Calculated properties

1. tetragonal Ba3CrO5 (No. 127): r²SCAN+U E_f -2.73 eV atom⁻¹
2. Sr3GaP3 (Cmce): r²SCAN+rVV10 E_f -1.20 eV atom⁻¹
3. monoclinic MgO7ReV (No. 4): r²SCAN E_f -2.22 eV atom⁻¹
4. monoclinic CdClO2Tl (No. 12): HSE06 E_f -0.81 eV atom⁻¹
5. antiperovskite Ca3OSn: PBE E_f -1.62 eV atom⁻¹
6. orthorhombic B4Ru2TaV3 (No. 38): r²SCAN E_f -0.66 eV atom⁻¹
7. tetragonal MgNb5Zr4 (No. 123): r²SCAN E_f 0.04 eV atom⁻¹
8. CaCo4B4 (P42/n): r²SCAN E_f -0.34 eV atom⁻¹
9. Li2Mg3Ge2 (Ibam): r²SCAN E_f -0.35 eV atom⁻¹
10. tetragonal Cl4CoCs (No. 123): r²SCAN+U+rVV10 E_f -1.19 eV atom⁻¹
11. tetragonal Hf4Ir5Os2Si6 (No. 139): r²SCAN E_f -0.95 eV atom⁻¹
12. cubic Cr2F6Hg (No. 227): r²SCAN+U E_f -2.65 eV atom⁻¹
13. monoclinic Mn2Na3O6Os (No. 12): r²SCAN+U E_f -1.80 eV atom⁻¹
14. monoclinic B2F10H2Mg (No. 14): r²SCAN+rVV10 E_f -2.86 eV atom⁻¹
15. tetragonal GdRu4Si4 (No. 129): PBE E_f -0.69 eV atom⁻¹
16. hexagonal Ga4YYb (No. 191): r²SCAN E_f -0.70 eV atom⁻¹
17. cubic Cs2MoO6Th (No. 225): HSE06 E_f -2.38 eV atom⁻¹
18. hexagonal N3NbTa2 (No. 187): r²SCAN E_f -1.34 eV atom⁻¹
19. hexagonal copper cyanide (No. 186): HSE06 E_f 0.49 eV atom⁻¹ [experimental value: CuCN (phase not stated): formation enthalpy 96.2 kJ/mol (298 K)]
20. rhombohedral FeH2In3O7 (No. 160): r²SCAN+rVV10 E_f -1.66 eV atom⁻¹
21. NaCrVF6 (P42nm): r²SCAN E_f -3.09 eV atom⁻¹
22. hexagonal NiSe (P63/mmc), no spin: r²SCAN E_f -0.26 eV atom⁻¹ [experimental value: NiSe (phase not stated): formation enthalpy -14.1 kcal/mol, or -0.306 eV/atom (298 K)]
23. monoclinic BiTe6Y3 (No. 6): PBE E_f -1.10 eV atom⁻¹
24. cubic In5LiS4Se4 (No. 216): r²SCAN+rVV10 E_f -0.81 eV atom⁻¹
25. AcNpO4 (C2/c): r²SCAN E_f -3.55 eV atom⁻¹
26. Na2PbP4O12 (Cmme): r²SCAN E_f -2.27 eV atom⁻¹
27. triclinic NiO3V (No. 2): r²SCAN+U E_f -1.97 eV atom⁻¹
28. tetragonal LiN2U (No. 141): PBE E_f -1.19 eV atom⁻¹
29. monoclinic Fe2Li3O5 (No. 12): r²SCAN E_f -1.88 eV atom⁻¹
30. Mg2Ni5CuB (I4/mmm): r²SCAN E_f -0.21 eV atom⁻¹
31. Na4P2O7 (P1): r²SCAN E_f -2.39 eV atom⁻¹ [experimental value: Na4P2O7 (P212121): formation enthalpy -762 kcal/mol (298 K)]
32. orthorhombic O5PtSr2Ti (No. 25): HSE06 E_f -2.55 eV atom⁻¹